MoN [P6₃/mmc, hexagonal], +2% biaxial strain parallel to (0001), zero out-of-plane strain by DFT-PBE -> mean distance to the nearest neighbour 2.188 Å, shortest distance from Mo to its first shell of neighbours 2.172 Å, longest distance from Mo to its first shell of neighbours 2.235 Å